DFT results

With rev-vdW-DF2//r²SCAN+rVV10, we obtain for bis(cyclopentadienyl)ruthenium adsorbed on 0.50 ML O/W(110) in the (2×1) phase (3-fold hollow sites) (slab cell with a surface area of 1.13 nm²) (remark: not checked against measurements) a molecular adsorption energy (negative if bound) of -0.62 eV.

Calculations on (1,3-cyclohexadiene)(p-cymene)ruthenium adsorbed on a full inhibitor layer of acetic acid (bound by AcOH → C2H3O2* + ½ H2; 5.6 per nm²) on bare TiN(100) (1.78 nm² cell) with rev-vdW-DF2//r²SCAN+rVV10 (remark: not checked against measurements) yield a molecular adsorption energy (negative if bound) of -0.50 eV.

Calculations on triisobutylaluminium adsorbed on a full inhibitor layer of (dimethylamino)trimethylsilane (bound by SiMe3(NMe2) + H* → SiC3H9* + C2H7N; 2.8 per nm²), less one molecule per cell, on a-SiO₂ (4.1 OH/nm²) (slab cell with a surface area of 1.45 nm²) with rev-vdW-DF2//r²SCAN+rVV10 (remark: not checked against measurements; one patch of a glass that a learned potential made; the slab has a lower form) yield a molecular adsorption energy (negative if bound) of -0.89 eV.

Calculations on H2 adsorbed on a full inhibitor layer of 1,3-dimethylimidazol-2-ylidene (bound by IMe → C5H7N2* + ½ H2; 3.8 per nm²) on clean Ru(0001) (slab cell with a surface area of 1.57 nm²) with optB88-vdW//r²SCAN+rVV10 (remark: r2SCAN+rVV10 missed its lab check on layers' densities and losses) yield a molecular adsorption energy (negative if bound) of -0.08 eV.

Calculations on MoO2Cl2 adsorbed on a full inhibitor layer of trimethoxy(propyl)silane (bound by Si(nPr)(OMe)3 + H* → SiC5H13O2* + CH4O; 2.0 per nm²) on amorphous WO3 with 4.1 OH per nm² (a model of tungsten's native oxide) (1.46 nm² cell) with rev-vdW-DF2//r²SCAN+rVV10 (remark: not checked against measurements; one patch of a glass that a learned potential made) yield a molecular adsorption energy (negative if bound) of -0.54 eV.

Calculations on tetrakis(ethylmethylamido)hafnium adsorbed on amorphous HfO2 with 6.7 F per nm² (1.19 nm² cell) with r²SCAN+rVV10 (remark: not checked against measurements; crowded by its periodic images; one patch of a glass that a learned potential made; the slab has a lower form) yield a molecular adsorption energy (negative if bound) of -2.87 eV.

Calculations on bis(ethylcyclopentadienyl)ruthenium adsorbed on a full inhibitor layer of butyltrihydroxysilane (bound by Si(nBu)(OH)3 → SiC4H11O3* + ½ H2; 5.4 per nm²) on bare Cu(111) (1.48 nm² cell) with r²SCAN+rVV10 (remark: not checked against measurements; the reference layer relaxed to a lower form) yield a molecular adsorption energy (negative if bound) of -0.54 eV.

Calculations on MoO2Cl2 adsorbed on a full inhibitor layer of pinacolborane (bound by HBpin + H* → BC6H12O2* + H2; 2.7 per nm²) on a-Al₂O₃ (7.2 OH/nm²) (slab cell with a surface area of 1.11 nm²) with optB88-vdW//r²SCAN+rVV10 (remark: not checked against measurements; one patch of a glass that a learned potential made; the slab has a lower form) yield a molecular adsorption energy (negative if bound) of -0.76 eV.

Calculations on MoF6 adsorbed on Si₀.₅Ge₀.₅(100) surface with each dimer's Si bearing OH and its Ge bearing H, on alternate sides of the dimer row (slab cell with a surface area of 1.22 nm²) with r²SCAN+rVV10 (remark: not checked against measurements; an electron probably moves on adsorption; one random arrangement of the alloy) yield a molecular adsorption energy (negative if bound) of -1.02 eV.

With ωB97M-V//r²SCAN+rVV10, we obtain for dicobalt hexacarbonyl tert-butylacetylene adsorbed on a-Si₃N₄ with an areal density of 4.3 per nm² for NH₂ and 4.3 per nm² for NH (slab cell with a surface area of 1.16 nm²) (remark: not checked against measurements; a lower, reacted state exists; its electronic state is in doubt; one patch of a glass that a learned potential made; the slab has a lower form) a molecular adsorption energy (negative if bound) of -1.01 eV.